At the r2SCAN ΔSCF on r2SCAN+rVV10 geometries level, a C atom (in C12H29N3Ta; bonded to N and 3 C) of the adsorbed product of the step O-H* + Ta(NtBu)(NEt2)3 → O-Ta(NtBu)(NEt2)2* + HNEt2 on α-Al₂O₃ (0001) (hydroxylated, bridging OH: 15.3 nm⁻²) (adsorption density 0.73 nm⁻²) (remark: not checked against measurements; the product may have lower forms) shows a core-level C 1s binding-energy shift (relative to C bonded to N and 3 C in gaseous Ta(NtBu)(NEt2)3) of -1.06 eV, an initial-state part of the C 1s shift (relative to C bonded to N and 3 C in gaseous Ta(NtBu)(NEt2)3) of -0.37 eV and a final-state (screening) part of the C 1s shift (relative to C bonded to N and 3 C in gaseous Ta(NtBu)(NEt2)3) of -0.69 eV. At the r2SCAN level, a Zn atom (bonded to 4 O; 3.34 Å from the defect) at interstitial H (charge +1; as a hydroxyl; nearest metals Zn at 2.5 Å, Zn at 2.6 Å, Zn at 2.6 Å, Zn at 2.7 Å and Zn at 2.7 Å) in amorphous Ga-Zn mixed oxide with a molar Ga-to-Zn ratio of 1:5 (remark: not checked against measurements; a learned potential made the glass; includes a lasting rearrangement of the glass; without the cell's charged background, about 0.2 eV higher per unit of positive charge; with the core hole its sign may differ) shows an initial-state Zn 1s binding-energy shift (relative to its element's mean in the defect-free film) of -0.42 eV and an initial-state Zn 1s binding-energy shift (relative to the same atom without the defect) of -0.05 eV.